At the transition-state theory on r2SCAN+rVV10 level, the reaction [CHO2]* + HfCp(NMe2)3 → NMe2* + [CHO2]Hf(C5H5)(NMe2)2 (HfCp(NMe2)3 = (cyclopentadienyl)tris(dimethylamido)hafnium) at a full inhibitor layer of HCOOH (bound by HCOOH + OH* → CHO2* + H2O; 4.1 per nm²) on amorphous SiO2 with 4.1 OH per nm² (1.45 nm² cell, gas at 10 Pa) (remark: not checked against measurements; one patch of a glass that a learned potential made; the slab has a lower form; with estimated vibrations) shows a log10 of the net rate per site in s⁻¹, ignoring competing reactions (150 °C) of -15.8, a log10 of the net rate per site in s⁻¹, ignoring competing reactions (250 °C) of -13.9 and a log10 of the net rate per site in s⁻¹, ignoring competing reactions (350 °C) of -12.6.